We ran an optimally tuned hybrid (PBE-based, with a spin-orbit correction) on Rb$_{3}$Ba$_{5}$TiNb$_{2}$VO$_{15}$(O$_{2}$) [P1, triclinic] and found that its calculated energy difference ΔE$_{g}$ between the smallest direct and fundamental band gaps using the optimally tuned (OT) hybrid is 0.01 eV.
We ran DFT-LDA on D019 yttrium trialuminide [P6$_{3}$/mmc, hexagonal] and found that its G is 46 GPa and its E is 117 GPa.
When the (0 0 1) facet of FeRuAl$_{4}$ [F222, orthorhombic] is calculated with r2SCAN meta-GGA, the surface energy per unit area is 1.70 J/m2.
When the (1 3 0) facet of CaTi$_{2}$O$_{4}$ [Cmcm, orthorhombic] (on: cation) is calculated with r2SCAN+U, the H adsorption energy at a metal or metalloid cation site is -0.07 eV, the cation-site OH adsorption energy is -1.36 eV and the ΔE$_{ads}$(H) − ΔE$_{ads}$(OH) at a metal or metalloid site is 1.29 eV.
When Sr$_{2}$CoScPO$_{3}$ [P4/nmm, tetragonal] is calculated with r2SCAN meta-GGA (remark: the magnetic order is undecided), the magnetic moment is 0.08 μB/atom.
When the (1 0 0) facet of PtIn [P2$_{1}$3, cubic] is calculated with r2SCAN meta-GGA, the meta-GGA (r2SCAN) adsorption energy for *H is -0.35 eV, the meta-GGA (r2SCAN) adsorption energy for *S is -0.74 eV and the hydrogen adsorption energy minus sulfur adsorption energy with the r2SCAN meta-GGA functional is 0.39 eV.
When Dy$_{3}$Os [Pnma, orthorhombic] is calculated with r2SCAN meta-GGA, the minimum swap energy ΔE$_{swap}$ over pairs of unlike atoms is 4.08 eV.
When BN (boron nitride) [R3m, rhombohedral] is calculated with r2SCAN meta-GGA, the G is 404 GPa. In the lab, BN (cubic, F-43m) shows a shear modulus of 405 GPa (polycrystal, 298 K).